Simulation summary

LAK on r2SCAN geometries predicts that an O atom (bonded to 4 Zn; 1.95 Å from the defect) at an O vacancy (charge +2; the missing O was bonded to 1 Ga and 2 Zn; nearest metals Zn at 2.1 Å, Zn at 2.1 Å, Ga at 2.5 Å, Zn at 2.9 Å and Zn at 3.3 Å) in amorphous gallium zinc oxide with an atomic Ga:Zn ratio of 1:2 (remark: such values missed their lab check; a learned potential made the glass; includes a lasting rearrangement of the glass) has a quadrupole coupling C_Q of ¹⁷O of -1.84 MHz. r2SCAN meta-GGA predicts that an O atom (bonded to 3 Ga at 1.82 to 1.97 Å) (the lower in coupling of 2 such) in amorphous indium gallium oxide with an atomic In:Ga ratio of 1:5 (defect-free quenched configuration #7) (remark: such values missed their lab check; a learned potential made the glass; the sign means little, as η is near 1) has a quadrupole coupling C_Q of ¹⁷O of -5.20 MHz and a field-gradient asymmetry η of 0.92. r2SCAN meta-GGA gives an O atom (bonded to 2 In, 1 Ga and 1 Zn at 2.02 to 2.37 Å) in amorphous 2:3:1 indium-gallium-zinc oxide (defect-free quenched configuration #6) (remark: such values missed their lab check; a learned potential made the glass) a quadrupole coupling C_Q of ¹⁷O of -0.51 MHz and a field-gradient asymmetry η of 0.71. r2SCAN meta-GGA predicts that an O atom (bonded to 3 In and 1 Zn; 3.81 Å from the defect) at interstitial H (charge -1; as a hydroxyl; nearest metals In at 2.4 Å, In at 2.7 Å, In at 2.7 Å, In at 3.3 Å and In at 3.4 Å) in amorphous In-Zn oxide (In:Zn = 2:1) (remark: such values missed their lab check; a learned potential made the glass; it may ionize in a larger cell; metals trap two of the electrons, and in HSE06 such forms are almost never as stable as charge +1) has a quadrupole coupling C_Q of ¹⁷O of -2.19 MHz and a field-gradient asymmetry η of 0.30. HSE06 on r2SCAN geometries gives an O atom (bonded to 2 In and 1 Zn; 2.73 Å from the defect) at interstitial H (charge -1; as H on metal; nearest metals In at 1.8 Å, In at 1.9 Å, In at 3.1 Å, In at 3.3 Å and Ga at 3.4 Å) in amorphous In-Ga-Zn oxide (In:Ga:Zn = 3:1:1) (remark: such values missed their lab check; a learned potential made the glass; usually not the lowest form at this charge) a quadrupole coupling C_Q of ¹⁷O of 5.68 MHz. HSE06 on r2SCAN geometries predicts that an O atom (of a hydroxyl; neighbours Ga at 1.99 Å (which has 5 O), In at 2.25 Å (6 O), In at 2.28 Å (6 O); H at 1.008 Å; 1.01 Å from the defect) at interstitial H (charge +1; as a hydroxyl; nearest metals In at 2.6 Å, In at 2.6 Å, Ga at 2.6 Å, Ga at 2.7 Å and In at 3.0 Å) in amorphous 3:2:1 indium-gallium-zinc oxide (remark: such values missed their lab check; a learned potential made the glass) has a quadrupole coupling C_Q of ¹⁷O of -4.19 MHz and a field-gradient asymmetry η of 0.78. LAK on r2SCAN geometries predicts that an O atom (bonded to 2 In and 1 Ga; 3.89 Å from the defect) at an O vacancy (charge 0; the missing O was bonded to 1 In and 2 Ga; nearest metals Ga at 1.7 Å, Ga at 2.0 Å, In at 2.4 Å, In at 2.9 Å and Ga at 3.7 Å) in amorphous indium gallium oxide with an atomic In:Ga ratio of 2:1 (remark: such values missed their lab check; a learned potential made the glass; it may ionize in a larger cell) has a quadrupole coupling C_Q of ¹⁷O of 5.00 MHz. HSE06 on r2SCAN geometries predicts that an O atom (bonded to 1 In, 1 Ga and 1 Zn at 1.85 to 2.16 Å) in amorphous In-Ga-Zn oxide (In:Ga:Zn = 2:1:3) (defect-free, quenched sample 5) (remark: such values missed their lab check; a learned potential made the glass) has a quadrupole coupling C_Q of ¹⁷O of 5.23 MHz. LAK on r2SCAN geometries predicts that an O atom (bonded to 1 In and 2 Ga; 2.44 Å from the defect) at an O vacancy holding one H (charge +1; as H on metal; the missing O was bonded to 2 Ga and 1 Zn; nearest metals Ga at 1.7 Å, Ga at 2.2 Å, Zn at 2.7 Å, Ga at 2.9 Å and Ga at 3.5 Å) in amorphous 1:4:1 indium-gallium-zinc oxide (remark: such values missed their lab check; a learned potential made the glass) has a quadrupole coupling C_Q of ¹⁷O of 4.56 MHz. HSE06 on r2SCAN geometries gives an O atom (bonded to 2 Ga and 1 Zn; 2.90 Å from the defect) at an O vacancy with one H 2.8 Å away (charge -1; as H on metal; the missing O was bonded to 2 Ga and 1 Zn; the metals nearest to the vacant site are Ga at 1.5 Å, Ga at 1.5 Å, Zn at 2.6 Å, Ga at 3.5 Å and Zn at 3.5 Å) in amorphous Ga-Zn oxide (Ga:Zn = 2:1) (remark: such values missed their lab check; a learned potential made the glass; metals trap two of the electrons) a quadrupole coupling C_Q of ¹⁷O of 5.41 MHz. r2SCAN meta-GGA gives an O atom (bonded to 1 Ga and 3 Zn at 1.79 to 2.38 Å) in amorphous gallium zinc oxide with an atomic Ga:Zn ratio of 5:1 (defect-free quenched configuration #6) (remark: such values missed their lab check; a learned potential made the glass) a quadrupole coupling C_Q of ¹⁷O of -3.73 MHz and a field-gradient asymmetry η of 0.60. HSE06 on r2SCAN geometries predicts that an O atom (bonded to 3 In at 2.10 to 2.12 Å) in amorphous In-Ga oxide (In:Ga = 1:1) (defect-free, quenched sample 5) (remark: such values missed their lab check; a learned potential made the glass) has a quadrupole coupling C_Q of ¹⁷O of 4.87 MHz.